amorphous SiO2 with 4.1 OH per nm², full inhibitor layer of hexafluoroacetylacetone (enol) (bound by Hhfac + OH* → C5HO2F6* + H2O), 1.45 nm² cell, 2.8 molecules per nm² by r²SCAN+rVV10 (remark: one patch of a glass that a learned potential made; the full layer is unfavourable at 200 °C and 100 Pa; the slab has a lower form; this layer may not form) => diameter of the widest opening once the most weakly held molecule is removed 3.8 Å, fraction of the surface covered by the molecules' van der Waals spheres 0.89, diameter of the widest opening 2.5 Å, mean height of the molecules' top atoms above the surface 4.3 Å
baddeleyite-type HfO2, point defect P_O, O sublattice position coordinated by 3 Hf atoms, mean separation 2.08 Å, total spin magnetization 1 μB (charge state 0), 0 μB (charge state -1) by HISS (remark: one charge is never the lowest (negative U); such values missed their lab check) => relaxation energy (charge 0, from the geometry of charge -1) 0.99 eV, Huang Rhys factor (charge 0, from the geometry of charge -1) 24, effective phonon energy (charge 0, along the 0/-1 configuration coordinate) 34 meV, relaxation energy (charge -1, from the geometry of charge 0) 1.03 eV, Huang Rhys factor (charge -1, from the geometry of charge 0) 24, effective phonon energy (charge -1, along the 0/-1 configuration coordinate) 37 meV
amorphous In-Ga-Zn-O (In:Ga:Zn = 2:2:1), In atom (with a share of the trapped electrons; neighbours O at 2.16, 2.17, 2.26 and 2.27 Å; nearest metal In at 2.79 Å; 3.98 Å from the defect) at interstitial H (charge -1; as a hydroxyl; nearest metals Zn at 2.4 Å, Zn at 2.5 Å, In at 2.8 Å, In at 2.9 Å and In at 2.9 Å) by HSE06 on r²SCAN geometries (remark: such values missed their lab check, which had only other elements; a learned potential made the glass; metals trap two of the electrons, and in HSE06 such forms are almost never as stable as charge +1; includes a lasting rearrangement of the glass; the sign means little, as η is near 1) => quadrupole coupling C_Q of ¹¹⁵In -288 MHz, field-gradient asymmetry η 0.92
Si-I, point defect Cl_Si, total magnetic moment 1 μB for q = +2 and 0 μB for q = +1 by HSE (remark: the spin is unsure; may be a broken-symmetry spin state) => mass-weighted displacement ΔQ between the charge states (+2/+1) 1.53 amu^½ Å, largest displacement of an atom between the charge states (+2/+1) 0.20 Å
clean W(110), reaction Ti(NMe2)4 → C8H23N4Ti* + H* (by C-H scission; Ti(NMe2)4 = tetrakis(dimethylamido)titanium), lateral cell area: 1.13 nm² by rev-vdW-DF2//r²SCAN+rVV10 (remark: r2SCAN+rVV10 missed its lab check on barriers) => activation barrier (from the adsorbed state) 0.35 eV, transition-state energy (relative to the separated reactants) -2.94 eV
single gas-phase pair of neutral Ni and Rb atoms, spin treatment: unrestricted, state: lowest found by scalar-relativistic ωB97M-V (remark: unlike r2SCAN's) => net number of unpaired spins (0.4 Å apart) 1
protolysis reaction WF6(g) + HN(CH3)2(g) → W(N(CH3)2)F5(g) + HF(g) by CCSD(T)//ωB97X-D3(BJ) (remark: the same calculation in ωB97M-V missed its lab check on activation energies; its basis overbinds saddles with such heavy atoms, so the barrier is probably too low) => activation enthalpy at 298 K (from separated reactants, singlet path) 72.0 kJ/mol
a free-standing (11-20) film of 10 cation layers cut from wurtzite (P63mc) AlN, with 1 HF taken up on each face per 27 Å² cell by r²SCAN+rVV10 (remark: not checked against measurements) => spacing between cation layers 1 and 2 (counted from the surface, mean of both faces) 1.457 Å, spacing between cation layers 2 and 3 (counted from the surface, mean of both faces) 1.569 Å, spacing between cation layers 3 and 4 (counted from the surface, mean of both faces) 1.547 Å, spacing between cation layers 4 and 5 (counted from the surface, mean of both faces) 1.552 Å, spacing between cation layers 5 and 6 (counted from the surface, mean of both faces) 1.550 Å
β-SiC, point defect Cr_Si, most stable geometry for each charge state by HSE (remark: a charge isn't stable at this strain; not checked against measurements) => change in formation energy at +2% biaxial strain in the (001) plane in the most favourable orientation (charge +1, Fermi level at the valence band top) 79 meV
amorphous InGaZnO4, Ga atom (bonded to 4 O; 3.46 Å from the defect) at an O vacancy (charge +2; the missing O was bonded to 1 Ga and 2 Zn; nearest metals Zn at 2.2 Å, Ga at 2.5 Å, Zn at 2.8 Å, Ga at 3.1 Å and Ga at 3.5 Å) by LAK on r²SCAN geometries (remark: such values missed their lab check; a learned potential made the glass) => quadrupole coupling C_Q of ⁷¹Ga 24.8 MHz
α-Al2O3 (R-3c, rhombohedral), C_Al–Zn_Al complex, charge 0, atom: O with 1 C at 1.28 Å, 1 Zn at 2.06 Å and 1 Al at 2.20 Å, 1.3 Å from the defect by r²SCAN ΔSCF (remark: such values missed their lab check) => core-level O 1s binding-energy shift (relative to the perfect crystal) 2.19 eV, initial-state part of the O 1s shift (relative to the perfect crystal) 2.31 eV, final-state (screening) part of the O 1s shift (relative to the perfect crystal) -0.12 eV
clean Ru(0001), reaction Ru(tmm)(CO)3 → Ru(tmm)(CO)2* + CO* (Ru(tmm)(CO)3 = tricarbonyl(trimethylenemethane)ruthenium) at a full inhibitor layer of hexanethiol (bound by HexSH → C6H13S* + ½ H2; 5.7 per nm²), lateral cell area: 1.57 nm² by rev-vdW-DF2//r²SCAN+rVV10 (remark: not checked against measurements; a spectator ligand has slipped on or left its metal; the inhibitors move aside, over an unknown barrier) => reaction energy (from the separated reactants to the adsorbed products) 1.67 eV